Simulation summary

ZrTiFe4 [F-43m] by DFT (r2SCAN) => mean Bader charge (Zr) 1.37 e, mean Bader charge (Ti) 1.21 e, mean Bader charge (Fe) -0.65 e
Co3Sc2Sn [P63/mmc] by DFT (r2SCAN) => mean Bader charge (Sc) 1.48 e, mean Bader charge (Co) -0.69 e, mean Bader charge (Sn) -0.90 e
AlCaCu4 [Cmmm] by DFT (r2SCAN) => mean Bader charge (Ca) 1.38 e, mean Bader charge (Cu) -0.66 e, mean Bader charge (Al) 1.24 e
Ga3Ir2V3 [P-62m] by DFT (r2SCAN) => mean Bader charge (V) 1.08 e, mean Bader charge (Ir) -1.39 e, mean Bader charge (Ga) -0.16 e
InS5Sn4 [I4/m] by DFT (r2SCAN) => mean Bader charge (In) 1.01 e, mean Bader charge (Sn) 1.06 e, mean Bader charge (S) -1.05 e
Au6Cu6La [Immm] by DFT (r2SCAN) => mean Bader charge (La) 1.73 e, mean Bader charge (Cu) 0.19 e, mean Bader charge (Au) -0.47 e
Ir5Ti [Cmmm] by DFT (r2SCAN) => mean Bader charge (Ti) 1.63 e, mean Bader charge (Ir) -0.33 e
C13H14Cl2F6N3P [P-1] by r2SCAN+rVV10 => mean Bader charge (C) 0.30 e, mean Bader charge (H) 0.11 e, mean Bader charge (P) 3.99 e, mean Bader charge (N) -1.31 e, mean Bader charge (Cl) -0.23 e, mean Bader charge (F) -0.83 e
GaMnZn [Cmcm] by DFT (r2SCAN) => mean Bader charge (Mn) 0.32 e, mean Bader charge (Zn) -0.07 e, mean Bader charge (Ga) -0.24 e
Hf2Cr2Si2C [C2/m] by DFT (r2SCAN) => mean Bader charge (Hf) 1.71 e, mean Bader charge (Cr) 0.46 e, mean Bader charge (Si) -1.23 e, mean Bader charge (C) -1.87 e
ZrV2Ru5B2 [P4/mbm] by DFT (r2SCAN) => mean Bader charge (Zr) 1.43 e, mean Bader charge (V) 1.21 e, mean Bader charge (Ru) -0.71 e, mean Bader charge (B) -0.17 e
CaCu2Y2 [P4/mbm] by DFT (r2SCAN) => mean Bader charge (Ca) 1.08 e, mean Bader charge (Y) 1.29 e, mean Bader charge (Cu) -1.83 e
Sr3HgPtO6 [R-3c] by DFT (r2SCAN) => mean Bader charge (Sr) 1.61 e, mean Bader charge (Hg) 0.84 e, mean Bader charge (Pt) 1.47 e, mean Bader charge (O) -1.19 e
C8H11BF4N6O2 [P-1] by r2SCAN+rVV10 => mean Bader charge (C) 0.91 e, mean Bader charge (H) 0.39 e, mean Bader charge (B) 2.52 e, mean Bader charge (O) -1.27 e, mean Bader charge (N) -1.34 e, mean Bader charge (F) -0.86 e
Ba2CrNpO6 [Fm-3m] by r2SCAN+U => mean Bader charge (Ba) 1.58 e, mean Bader charge (Cr) 1.88 e, mean Bader charge (Np) 2.61 e, mean Bader charge (O) -1.28 e
Li3PPt2 [I41/amd] by DFT (r2SCAN) => mean Bader charge (Li) 0.85 e, mean Bader charge (Pt) -1.01 e, mean Bader charge (P) -0.54 e